Q: What does Boltzmann equation in the hybrid HSE06 give for Bi5V3O15 (P1) (temperature: 400)?
A: The mean lattice thermal conductivity at 400 K by the Boltzmann equation in HSE06 is 0.93 W/(m K), the lattice thermal conductivity in its worst direction at 400 K by the Boltzmann equation in HSE06 is 0.77 W/(m K), the ratio of the best direction's lattice thermal conductivity to the worst's at 400 K by the Boltzmann equation in HSE06 is 1.50, the mean width of the phonons, as a share of their frequency, at 400 K by the Boltzmann equation in HSE06 is 7.00 % and the share of the lattice thermal conductivity that is tunnelling between modes at 400 K by the Boltzmann equation in HSE06 is 57.52 %.